{"formula": "β-Ga2O3(100) slab in vacuum (6 cation layers, bulk space group C2/m)", "case": "indexed on a 12.2 × 3.0 × 5.8 Å cell, 2×1 supercell, clean, 1 Sc substituting for Ga per 35 Å² cell in the outermost cation layer", "xc": "r²SCAN+rVV10", "remark": "not checked against measurements", "⟨ECoN⟩ of Sc": 5.0, "⟨d_bond⟩ of Sc [angstrom]": 2.057, "⟨q_Bader⟩ of Sc [e]": 2.12, "mean bond-vector change far from the dopant atoms [angstrom]": 0.00}